First-principles data

vdW-DF2 predicts that a neutral S vacancy (next to 3 In and 1 Mg) in Mg2TiIn3S8 in R-3m (28-atom cell) has a net spin moment of the cell of 1.999 μB and a largest spin moment on one atom of 0.742 μB.
r2SCAN predicts that a Li dopant on a Ta site ($\mathrm{Li_{Ta}}$) in rhombohedral double perovskite Ba$_{2}$BiTaO$_{6}$ (1 in 4) (remark: doubtful: the moment doesn't fit the electron count, so bands are partly filled on this k-mesh) has a net spin moment of the cell of 1.482 μB and a largest spin moment on one atom of 0.152 μB.
LDA predicts that Mn substituting for Cu in delafossite CuGaO2 in R-3m (14.3% Mn) has a net spin moment of the cell of 4.074 μB and a largest spin moment on one atom of 4.110 μB.
r2SCAN gives a Sn dopant on an As site ($\mathrm{Sn_{As}}$) in chalcopyrite MgSiAs$_{2}$ (1 in 32) a net spin moment of the cell of 1 μB and a largest spin moment on one atom of 0.200 μB.